Simulation summary

At the harmonic transition-state theory on RPBE//rev-vdW-DF2 level, the reaction MoH2Cp2* + O* → MoH2(Cp)* + cyclo[CH(O)CHCHCHCH]* on Mo(321) (remark: an adsorbate's ring lies on the surface, and has nearly left its metal; the path's real top is probably higher; only an estimate, as no saddle converged) shows a log10 of the forward rate coefficient in s⁻¹ per surface site at 200 °C, for unit coverages of the reactants of -14.3, a log10 of the forward rate coefficient in s⁻¹ per surface site at 300 °C, for unit coverages of the reactants of -9.5 and a log10 of the forward rate coefficient in s⁻¹ per surface site at 400 °C, for unit coverages of the reactants of -6.2. At the harmonic transition-state theory on rev-vdW-DF2 level, the reaction Ru(CH2CHCHCH2)(PhEt)* → Ru(cyclo[C(CH2CH2)CHCHCHCHCH])(CH2CHCHCH2)* + H* on Ru(10-15) precovered with 5.9 CO per nm² (1.69 nm² cell, PhEt: ethylbenzene) (remark: this method missed its lab check on clean surfaces' barriers; an adsorbed state may be short-lived; may be too fast, as any rise to the separated fragments isn't counted) shows a 200 °C forward rate constant, log10(k/s⁻¹) of 1.4, a 300 °C forward rate constant, log10(k/s⁻¹) of 3.2 and a 400 °C forward rate constant, log10(k/s⁻¹) of 4.5. According to harmonic transition-state theory on optB88-vdW//rev-vdW-DF2, adsorbed SiH2I2 → adsorbed SiH2I + adsorbed I on Co/Si-terminated CoSi(100) bearing 1.3 iPr-amd ligands per nm² (1.56 nm² cell, iPr-amd: N,N'-diisopropylacetamidinate) (remark: the same calculation in rev-vdW-DF2 missed its lab check on clean surfaces' barriers) has a 200 °C forward rate constant, log10(k/s⁻¹) of 6.9, a 300 °C forward rate constant, log10(k/s⁻¹) of 8.0, a 400 °C forward rate constant, log10(k/s⁻¹) of 8.7, a log10(k_rev/s⁻¹) at 300 °C, per site at unit coverages of -0.6 and a common logarithm of the reaction probability per surface collision from the gas phase at 300 °C, layer blocking not included of 0.0. At the harmonic transition-state theory on optB88-vdW//rev-vdW-DF2 level, the elementary step CCF2* + * → CF2* + C* on Rh(100) (remark: the same calculation in rev-vdW-DF2 missed its lab check on barriers) shows a 200 °C forward rate constant, log10(k/s⁻¹) of 3.2, a 300 °C forward rate constant, log10(k/s⁻¹) of 5.0, a 400 °C forward rate constant, log10(k/s⁻¹) of 6.2 and a log10(k_rev/s⁻¹) at 300 °C, per site at unit coverages of -0.6. At the harmonic transition-state theory on optB88-vdW//rev-vdW-DF2 level, the dissociation of adsorbed CH3C(CH)NCHCH into adsorbed CH3CCH and CHCHN on Ni/Si-terminated NiSi(010) (lattice parameters b < a < c) (remark: the same calculation in rev-vdW-DF2 missed its lab check on barriers) shows a 200 °C forward rate constant, log10(k/s⁻¹) of 0.6, a 300 °C forward rate constant, log10(k/s⁻¹) of 2.7, a 400 °C forward rate constant, log10(k/s⁻¹) of 4.2 and a log10(k_rev/s⁻¹) at 300 °C, per site at unit coverages of 1.5. At the harmonic transition-state theory on optB88-vdW//rev-vdW-DF2 level, the reaction O2* → 2 O* on Al/Cu-terminated θ-CuAl2(101) (remark: the same calculation in rev-vdW-DF2 missed its lab check on barriers; it probably has a faster way to split) shows a 200 °C forward rate constant, log10(k/s⁻¹) of 13.0, a 300 °C forward rate constant, log10(k/s⁻¹) of 13.1, a 400 °C forward rate constant, log10(k/s⁻¹) of 13.1, a log10(k_rev/s⁻¹) at 300 °C, per site at unit coverages of -32.9 and a reactive sticking coefficient at 300 °C (log10) of 0.0. At the harmonic transition-state theory on r²SCAN+rVV10//rev-vdW-DF2 level, the reaction Al(EtCp)Cl2* → AlCl2* + (EtCp)* on Al/Ir-terminated IrAl(110) (remark: the same calculation in rev-vdW-DF2 missed its lab check on barriers; an adsorbate's ring lies on the surface, and has nearly left its metal) shows a 200 °C forward rate constant, log10(k/s⁻¹) of 5.9, a 300 °C forward rate constant, log10(k/s⁻¹) of 7.3 and a 400 °C forward rate constant, log10(k/s⁻¹) of 8.3. According to harmonic transition-state theory on rev-vdW-DF2, the reaction Hf(CH3)* → Hf(CH2)* + H* on Si-terminated HfSi(210) (axes b < c < a) (remark: this method missed its lab check on barriers) has a 200 °C forward rate constant, log10(k/s⁻¹) of 3.3, a 300 °C forward rate constant, log10(k/s⁻¹) of 5.0, a 400 °C forward rate constant, log10(k/s⁻¹) of 6.2 and a log10(k_rev/s⁻¹) at 300 °C, per site at unit coverages of 8.2. At the harmonic transition-state theory on r²SCAN+rVV10//rev-vdW-DF2 level, the reaction HI* → H* + I* on Ir(111) precovered with 7.8 CO per nm² (1.03 nm² cell) (remark: the same calculation in rev-vdW-DF2 missed its lab check on clean surfaces' barriers; the layer rearranges into a higher form than its reference, and a lower one may exist; an adsorbed state may be short-lived; the saddle is mainly another motion than the bond's breaking) shows a 200 °C forward rate constant, log10(k/s⁻¹) of 12.4, a 300 °C forward rate constant, log10(k/s⁻¹) of 12.5 and a 400 °C forward rate constant, log10(k/s⁻¹) of 12.5. At the harmonic transition-state theory on optB88-vdW//rev-vdW-DF2 level, the reaction Ta(NH2)(Cp)* → Ta(NH2)* + (Cp)* on N-terminated ε-TaN(10-11) (remark: the same calculation in rev-vdW-DF2 missed its lab check on barriers; the saddle has no imaginary mode on a rigid slab; the surface itself rearranges) shows a 200 °C forward rate constant, log10(k/s⁻¹) of -10.7, a 300 °C forward rate constant, log10(k/s⁻¹) of -6.6, a 400 °C forward rate constant, log10(k/s⁻¹) of -3.6 and a log10(k_rev/s⁻¹) at 300 °C, per site at unit coverages of 0.2. At the harmonic transition-state theory on rev-vdW-DF2 level, the reaction Hf(NH3)CpCl3* → Hf(NH3)CpCl2* + Cl* on Hf/N-terminated HfN(100) (remark: this method missed its lab check on barriers; an adsorbate's ring lies on the surface, and has nearly left its metal) shows a 200 °C forward rate constant, log10(k/s⁻¹) of 5.8, a 300 °C forward rate constant, log10(k/s⁻¹) of 6.9 and a 400 °C forward rate constant, log10(k/s⁻¹) of 7.7. According to harmonic transition-state theory on RPBE//rev-vdW-DF2, the reaction Sc(cyclo[C(CH2)CHCHCHCH])(MeCp)* → Sc(MeCp)* + cyclo[C(CH2)CHCHCHCH]* on Sc/Si-terminated ScSi(010) (axes c < a < b) (remark: DFT didn't follow the whole path) has a 200 °C forward rate constant, log10(k/s⁻¹) of -0.7, a 300 °C forward rate constant, log10(k/s⁻¹) of 1.8, a 400 °C forward rate constant, log10(k/s⁻¹) of 3.6 and a log10(k_rev/s⁻¹) at 300 °C, per site at unit coverages of 4.7. According to harmonic transition-state theory on optB88-vdW//rev-vdW-DF2, CH3C(CH2)CH3* → CH3C(CH2)CH2* + H* on Al/Ru-terminated RuAl(110) (remark: the same calculation in rev-vdW-DF2 missed its lab check on barriers) has a 200 °C forward rate constant, log10(k/s⁻¹) of 9.7, a 300 °C forward rate constant, log10(k/s⁻¹) of 10.3, a 400 °C forward rate constant, log10(k/s⁻¹) of 10.7, a log10(k_rev/s⁻¹) at 300 °C, per site at unit coverages of 6.1 and a reactive sticking coefficient at 300 °C (log10) of 0.0. At the harmonic transition-state theory on optB88-vdW//rev-vdW-DF2 level, CH2NN* → CH2* + N2* on Pt(111) (remark: the same calculation in rev-vdW-DF2 missed its lab check on barriers) shows a 200 °C forward rate constant, log10(k/s⁻¹) of 9.9, a 300 °C forward rate constant, log10(k/s⁻¹) of 10.6, a 400 °C forward rate constant, log10(k/s⁻¹) of 11.1 and a log10(k_rev/s⁻¹) at 300 °C, per site at unit coverages of 1.8. According to harmonic transition-state theory on optB88-vdW//rev-vdW-DF2, Co(CO)3(NO)* → Co(CO)3* + NO* over CoAl(110) terminated by Al and Co, CO precoverage 4.4 nm⁻² (A = 0.91 nm²) (remark: the same calculation in rev-vdW-DF2 missed its lab check on clean surfaces' barriers; the saddle has no imaginary mode on a rigid slab; may be too fast, as any rise to the separated fragments isn't counted) has a 200 °C forward rate constant, log10(k/s⁻¹) of 9.9, a 300 °C forward rate constant, log10(k/s⁻¹) of 10.5, a 400 °C forward rate constant, log10(k/s⁻¹) of 10.8 and a common logarithm of the reaction probability per surface collision from the gas phase at 300 °C, layer blocking not included of 0.0. At the harmonic transition-state theory on optB88-vdW//rev-vdW-DF2 level, the reaction Al(CH3)F2* → AlF2* + CH3* on Al-terminated D023-ZrAl3(110) (remark: the same calculation in rev-vdW-DF2 missed its lab check on barriers) shows a 200 °C forward rate constant, log10(k/s⁻¹) of 8.0, a 300 °C forward rate constant, log10(k/s⁻¹) of 8.9, a 400 °C forward rate constant, log10(k/s⁻¹) of 9.5, a log10(k_rev/s⁻¹) at 300 °C, per site at unit coverages of 12.4 and a reactive sticking coefficient at 300 °C (log10) of 0.0. According to harmonic transition-state theory on r²SCAN+rVV10//rev-vdW-DF2, the reaction Co(Me-amd)2* → Co(Me-amd)* + Me-amd* on Si-terminated CoSi2(111) precovered with 8.1 Cl per nm² (1.49 nm² cell, Me-amd: N,N'-dimethylacetamidinate) (remark: the same calculation in rev-vdW-DF2 missed its lab check on clean surfaces' barriers; the surface itself rearranges; includes a transfer of charge that depends on the cell, and is probably overstated; the layer rearranges into a higher form than its reference, and a lower one may exist; only an estimate, as no saddle converged; may be too fast, as any rise to the separated fragments isn't counted; may be bound too weakly, as this method favours another spin) has a 200 °C forward rate constant, log10(k/s⁻¹) of -22.8, a 300 °C forward rate constant, log10(k/s⁻¹) of -17.0 and a 400 °C forward rate constant, log10(k/s⁻¹) of -12.9. According to harmonic transition-state theory on RPBE//rev-vdW-DF2, the dissociation of adsorbed Al(CH3)3 into adsorbed Al(CH3)2 and CH3 on the Al/Rh-terminated RhAl(110) surface bearing 11.9 F atoms per nm² (A = 1.01 nm²) (remark: the surface itself rearranges; the layer rearranges into a lower form than its reference; an adsorbed state may be short-lived; it may split as it lands; the layer has a lower arrangement that the search missed; the saddle has no imaginary mode on a rigid slab; counts from the reactant's rearranged layer; may include a further rebuilding of the surface; may be too fast, as any rise to the separated fragments isn't counted) has a 200 °C forward rate constant, log10(k/s⁻¹) of 12.4, a 300 °C forward rate constant, log10(k/s⁻¹) of 12.4 and a 400 °C forward rate constant, log10(k/s⁻¹) of 12.4. At the harmonic transition-state theory on r²SCAN+rVV10//rev-vdW-DF2 level, Si3H8* dissociation to SiH3SiH2SiH2* + H* on the (112) face of Si-terminated tetragonal MoSi2 carrying 4.0 PF3 per nm² (A = 1.24 nm²) (remark: the same calculation in rev-vdW-DF2 missed its lab check on clean surfaces' barriers; the surface itself rearranges; the layer rearranges into a lower form than its reference; an adsorbed state may be short-lived; the layer has a lower arrangement that the search missed; counts from the reactant's rearranged layer; the top may be too high, as its layer is in a higher form than the reactant's; the search may have missed a lower arrangement of the layer) shows a 200 °C forward rate constant, log10(k/s⁻¹) of 8.3, a 300 °C forward rate constant, log10(k/s⁻¹) of 8.9 and a 400 °C forward rate constant, log10(k/s⁻¹) of 9.4. According to harmonic transition-state theory on RPBE//rev-vdW-DF2, the surface step CH2CCHCC* → CH2CCH* + C2* on aluminum/copper-terminated η2-CuAl(001), cell axes b < c < a (remark: the surface itself rearranges) has a 200 °C forward rate constant, log10(k/s⁻¹) of -7.5, a 300 °C forward rate constant, log10(k/s⁻¹) of -4.0, a 400 °C forward rate constant, log10(k/s⁻¹) of -1.5 and a log10(k_rev/s⁻¹) at 300 °C, per site at unit coverages of 3.0. At the harmonic transition-state theory on optB88-vdW//rev-vdW-DF2 level, the reaction Al(N(CH3)2)(EtCp)* → Al(EtCp)* + N(CH3)2* on Al-terminated NiAl(100) (remark: the same calculation in rev-vdW-DF2 missed its lab check on barriers; an adsorbate's ring lies on the surface, and has nearly left its metal) shows a 200 °C forward rate constant, log10(k/s⁻¹) of 2.2, a 300 °C forward rate constant, log10(k/s⁻¹) of 4.2, a 400 °C forward rate constant, log10(k/s⁻¹) of 5.6 and a log10(k_rev/s⁻¹) at 300 °C, per site at unit coverages of 5.0. At the harmonic transition-state theory on optB88-vdW//rev-vdW-DF2 level, the reaction Sc(Me-amd)Cp2* → ScCp2* + Me-amd* on Al/Sc-terminated Al3Sc(111) precovered with 6.9 H per nm² (2.03 nm² cell, Me-amd: N,N'-dimethylacetamidinate) (remark: the same calculation in rev-vdW-DF2 missed its lab check on clean surfaces' barriers; the search may have missed a lower arrangement of the layer; only an estimate, as no saddle converged; may be too fast, as any rise to the separated fragments isn't counted; further bonds break past the saddle) shows a 200 °C forward rate constant, log10(k/s⁻¹) of -0.7, a 300 °C forward rate constant, log10(k/s⁻¹) of 1.3 and a 400 °C forward rate constant, log10(k/s⁻¹) of 2.7. At the harmonic transition-state theory on optB88-vdW//rev-vdW-DF2 level, the reaction AlH3(N(CH3)3)* → AlH3* + N(CH3)3* on Al-terminated Al3Ti(110) precovered with 3.6 CH3CH(CH3)O per nm² (A = 1.4 nm²) (remark: the same calculation in rev-vdW-DF2 missed its lab check on clean surfaces' barriers; the layer rearranges into a higher form than its reference, and a lower one may exist; the barrier may be far too high, as the top wasn't joined to the reactant; no saddle, as the path falls straight to the products; may be too fast, as any rise to the separated fragments isn't counted) shows a 200 °C forward rate constant, log10(k/s⁻¹) of 7.0, a 300 °C forward rate constant, log10(k/s⁻¹) of 8.1, a 400 °C forward rate constant, log10(k/s⁻¹) of 8.8 and a common logarithm of the reaction probability per surface collision from the gas phase at 300 °C, layer blocking not included of -4.1.